Computed values

Si dangling bond (backed by three C) with added F near the interface of nitrided SiO2 on the polar faces of 4H-SiC, 0.7 Å into the 4H-SiC from interface 1, the Si face, (0001), of 4H-SiC against nitrided SiO2; r2SCAN (remark: one site in one model; shallow levels aren't counted; a lower structure may be missing); stable charge across the gap of 4H-SiC 0.00 e